We ran r²SCAN on Sr4FeOS4 (Cmc21) and found that its D_calc is 3.78 g/cm^3, its energy relative to competing phases is 32 meV per atom and its atomization energy per atom is 4.88 eV per atom.

When trigonal Al1 H1 Si1 Sr1 (#156) is calculated with r²SCAN, the D_calc is 3.12 g/cm^3, the energy relative to competing phases is -54 meV per atom and the atomization energy per atom is 3.62 eV per atom.